formula, space group, case, functional, remark, average outward breathing displacement of the defect's nearest neighbours [Å], maximum change in position of a host atom [Å]
GaCoMnTi, "F4̄3m, #216", "neutral antisite Ga on the Ti sublattice, 32 atoms/cell", r²SCAN, doubtful, -0.061, 0.119